{"formula": "adsorbate-free Co(0001)", "case": "C atom (bonded to 2 O and C) of intact adsorbed acetic acid, θ = 1.19 nm⁻²", "xc": "r2SCAN on r2SCAN+rVV10 geometries", "ground-state Bader charge of C [e]": 1.54, "Bader charge of C with the core hole (hole charge included) [e]": 0.32, "spin magnetic moment localised on the carbon site in the ground state (GS) [μB]": -0.02, "local spin magnetic moment on C in the core-hole state [μB]": 0.32, "adsorbate's uptake of Bader electrons in response to core ionisation (overstates the charge transfer)": 1.05}
{"formula": "alpha-quartz SiO2", "sg": "P3221", "case": "C on Si's site next to interstitial Na, charge +1, atom: C with 4 O at 1.36 to 1.43 Å, part of the defect", "xc": "DFT-r2SCAN", "ground-state Bader charge of C [e]": 2.31}
{"formula": "amorphous HfO2 with 6.7 OH per nm²", "case": "C atom (bonded to 3 H and N; one of 2 alike) of intact adsorbed SiMe3(NMe2), coverage 0.84 per nm²", "xc": "r2SCAN on r2SCAN+rVV10 geometries", "remark": "one small patch, and a learned potential made the glass", "ground-state Bader charge of C [e]": 0.32, "Bader charge of C with the core hole (hole charge included) [e]": -0.79, "adsorbate's uptake of Bader electrons in response to core ionisation (overstates the charge transfer)": 0.11, "spread of the C 1s initial-state shifts across like atoms (highest minus lowest) [eV]": 0.13}
{"formula": "TiN(111) with a mixed O/OH termination (O:OH = 2:1) filling all sites of the next N layer", "case": "C atom (in C6H19N2Si, which has no bond to the surface; bonded to 3 H and Si; C-Si 1.87 Å) of reacted SiMe2(NMe2)2 (turned into C6H19N2Si (with H from the slab, with no bond to the surface)), θ = 1.08 nm⁻²", "xc": "r2SCAN on r2SCAN+rVV10 geometries", "remark": "an idealized termination; other products may be lower", "ground-state Bader charge of C [e]": -0.71}
{"formula": "adsorbate-free W(110)", "case": "C atom (in C6H6N; bonded to H and 2 C, and to W of the surface; C-C 1.43 to 1.46 Å, C-surface W 2.49 Å) of the adsorbed product of the step aniline → NHPh* + H* (aniline dissociates at a bond to H), θ = 0.88 nm⁻²", "xc": "r2SCAN on r2SCAN+rVV10 geometries", "remark": "the product may have lower forms", "ground-state Bader charge of C [e]": -0.29, "Bader charge of C with the core hole (hole charge included) [e]": -1.26, "adsorbate's uptake of Bader electrons in response to core ionisation (overstates the charge transfer)": 0.84}
{"formula": "4H-SiC", "case": "C-site vacancy (V_C), 4H polytype, charge -2, on the C site with 4 Si at 1.89 Å, atom: C with 4 Si at 1.85 to 2.14 Å, 3.0 Å from the defect", "xc": "DFT-r2SCAN", "remark": "the vacancy's electrons may be shared out unevenly", "ground-state Bader charge of C [e]": -2.64, "change in C Bader charge relative to the perfect crystal [e]": 0.09}
{"formula": "gaseous bis(dimethylamino)dimethylsilane (SiMe2(NMe2)2)", "case": "C atom (bonded to 3 H and N; one of 4 alike), in the isolated-molecule limit", "xc": "r2SCAN on r2SCAN+rVV10 geometries", "ground-state Bader charge of C [e]": 0.46, "Bader charge of C with the core hole (hole charge included) [e]": -0.73, "spread of the C 1s initial-state shifts across like atoms (highest minus lowest) [eV]": 0.07}
{"formula": "bare cubic TaN(100), distorted", "case": "C atom (in C4F6; bonded to F and 2 C; one of 2 alike) of reacted octafluorocyclobutane (split into C4F6 (on Ta) and 2 × F (on Ta)), coverage 0.65 per nm²", "xc": "r2SCAN on r2SCAN+rVV10 geometries", "remark": "the thin slab distorts; the surface is metastable, as it has a lower form; other products may be lower", "ground-state Bader charge of C [e]": 0.75, "Bader charge of C with the core hole (hole charge included) [e]": -0.33, "adsorbate's uptake of Bader electrons in response to core ionisation (overstates the charge transfer)": 0.99}
{"formula": "Si(100)-(2×1):H,OH with one of each on every dimer and all OH along the same edge of the row", "case": "C atom (in C2H6N; bonded to 3 H and N; one of 2 alike) of reacted Sn(NMe2)4 (split into C6H19N3Sn (with H from the slab, on Si) and C2H6N (on Si)), θ = 0.85 nm⁻²", "xc": "r2SCAN on r2SCAN+rVV10 geometries", "remark": "other products may be lower", "ground-state Bader charge of C [e]": 0.36, "Bader charge of C with the core hole (hole charge included) [e]": -0.79, "adsorbate's uptake of Bader electrons in response to core ionisation (overstates the charge transfer)": 0.17, "spread of the C 1s initial-state shifts across like atoms (highest minus lowest) [eV]": 0.12}
{"formula": "O-covered Mo(110) (0.50 ML, threefold sites, 2×1)", "case": "C atom (bonded to 2 H and 2 C; 1.7 Å above the adsorbate-free surface's top heavy atom) of intact adsorbed 3-hexyne, θ = 0.89 nm⁻²", "xc": "r2SCAN on r2SCAN+rVV10 geometries", "remark": "a bond of the surface opens", "ground-state Bader charge of C [e]": 0.07, "Bader charge of C with the core hole (hole charge included) [e]": -1.07, "adsorbate's uptake of Bader electrons in response to core ionisation (overstates the charge transfer)": 0.56}
{"formula": "Ru(0001), with a full layer of H in fcc hollows", "case": "C atom (in C4HF6; bonded to 3 F and C) of reacted hexafluorobutadiene (turned into C4HF6 (with H from the slab, on Ru)), coverage 0.99 per nm²", "xc": "r2SCAN on r2SCAN+rVV10 geometries", "remark": "other products may be lower", "ground-state Bader charge of C [e]": 1.81, "Bader charge of C with the core hole (hole charge included) [e]": 0.83, "adsorbate's uptake of Bader electrons in response to core ionisation (overstates the charge transfer)": 0.50}
{"formula": "pristine (-111) facet of m-ZrO2", "case": "C atom (in C2H6N; bonded to 3 H and N; C-N 1.43 Å) of reacted Zr(NMe2)4 (split into C6H18N3Zr (on O and Zr) and C2H6N (on Zr)), θ = 0.75 nm⁻²", "xc": "r2SCAN on r2SCAN+rVV10 geometries", "remark": "other products may be lower", "ground-state Bader charge of C [e]": 0.36, "Bader charge of C with the core hole (hole charge included) [e]": -0.78, "adsorbate's uptake of Bader electrons in response to core ionisation (overstates the charge transfer)": 0.20}
{"formula": "adsorbate-free Rh(111)", "case": "C atom (in C4H9S; bonded to 2 H, C and S) of reacted BuSH (split into C4H9S (on Rh) and H (on Rh)), θ = 1.01 nm⁻²", "xc": "r2SCAN on r2SCAN+rVV10 geometries", "remark": "other products may be lower", "ground-state Bader charge of C [e]": -0.10, "Bader charge of C with the core hole (hole charge included) [e]": -1.06, "adsorbate's uptake of Bader electrons in response to core ionisation (overstates the charge transfer)": 0.71}
{"formula": "bare α-Al2O3(0001)", "case": "C atom (bonded to O and Co; one of 2 alike) of intact adsorbed CoCp(CO)2, coverage 0.73 per nm²", "xc": "r2SCAN on r2SCAN+rVV10 geometries", "remark": "less sure, as electrons probably drifted into a level that the hole pulls down", "Bader charge of C with the core hole (hole charge included) [e]": 0.35, "adsorbate's uptake of Bader electrons in response to core ionisation (overstates the charge transfer)": 0.14}
{"formula": "clean NiAl(110) slab", "case": "C atom (bonded to 3 H and N; one of 3 alike) of intact adsorbed AlH3(NMe3), θ = 1.08 nm⁻²", "xc": "r2SCAN on r2SCAN+rVV10 geometries", "remark": "the hole is probably overscreened in this small cell; a charge-transfer final state, so the main line may lie higher", "Bader charge of C with the core hole (hole charge included) [e]": -0.84, "adsorbate's uptake of Bader electrons in response to core ionisation (overstates the charge transfer)": 0.57}
{"formula": "gaseous 1-ethylcyclopentadiene (EtCpH)", "case": "C atom (bonded to 3 C), isolated molecule", "xc": "r2SCAN on r2SCAN+rVV10 geometries", "ground-state Bader charge of C [e]": -0.05, "Bader charge of C with the core hole (hole charge included) [e]": -1.18}